| crystal | symmetry | case | functional | remark | result |
|---|---|---|---|---|---|
| α-quartz silica | P3221 | Cu–Al defect pair (Cu_i–Al_Si), charge -1, spin 1/2, about C2 symmetry, nucleus: O with 2 Si at 1.62 Å, 4.59 Å from the atom with the most spin, mean of 2 alike | hybrid DFT (HSE06) | this charge is never the stable one | net p spin on the atom (in its PAW sphere) 0.005 electrons |
| gaseous IrCl3(NH2) | - | name: amidotrichloroiridium | PBE0-D3(BJ)//ωB97X-D3(BJ) | not checked against measurements; a ground state's spin is unsure | adiabatic electron affinity 3.69 eV; anion vertical detachment energy 3.84 eV |
| iPrOH adsorbed on amorphous Al2O3 with 7.2 F per nm² | - | adsorbed without dissociation, 0.90/nm² | ωB97M-V//r²SCAN+rVV10 | not checked against measurements; one small patch, and a learned potential made the glass; the surface is metastable, as it has a lower form | adsorption energy (negative if bound) -1.76 eV |
| InGaZnO4 with an amorphous structure | - | O atom (bonded to 2 In and 2 Ga; to 1 In and 2 Ga without the defect; 3.77 Å from the defect) at interstitial H (charge -1; as H on metal; nearest metals Zn at 1.6 Å, Zn at 1.7 Å, In at 3.2 Å, In at 3.2 Å and Ga at 3.3 Å) | DFT (r2SCAN) | such values missed their lab check; a learned potential made the glass; usually not the lowest form at this charge | quadrupole coupling C_Q of ¹⁷O -2.44 MHz; field-gradient asymmetry η 0.63 |
| wurtzite-type AlN(0001) capacitor with Al-terminated NiAl(001) electrodes at zero bias | - | 8 cation planes thick, CsCl-type NiAl strained to fit the film, abrupt single-domain model, at the interface that the polarization points toward | r²SCAN+rVV10 | not checked against measurements; the electrode is strained by up to 6.0% | distance from the film's outermost cations to the electrode's first plane 2.64 Å; buckling of the electrode's first plane 0.08 Å; Bader charge of the nearer half of the electrode -3.65 e/nm²; mean Bader charge of the film's outermost N -2.41 e; greatest height of the film's N beyond its outermost cations -0.61 Å |
| bare Pt(111) | - | one impact of a neutral 6.8 eV Xe atom, incident at 30° from the normal, on a line that passes 0.83 Å from Pt at the top and 1.94 Å from Pt at the top, slab at 0 K, at the moment of the greatest force on the projectile | PBEsol on r²SCAN geometries | not checked against measurements; one trajectory, not a mean | potential energy (relative to the slab at rest and the projectile far away) 3.39 eV |
| Cu/Ru(0001) (single adatom, B step, triangular microfacet) | - | - | transition-state theory on r²SCAN+rVV10 with PBEsol's prefactor | this method missed its lab check on barriers; the slab's magnetism may be an artefact; only a scale, as the barrier is under 3 kT | rate per path of hopping on the terrace (250 °C) 1.2e+11 s⁻¹; rate per path of hopping on the terrace (400 °C) 2.2e+11 s⁻¹ |
| gas-phase dissociation AlMe2Et⁺ → AlMe2⁺ + C2H5 | - | - | ωB97M-V//ωB97X-D3(BJ) | not checked against measurements | dissociation energy at 0 K 1.02 eV |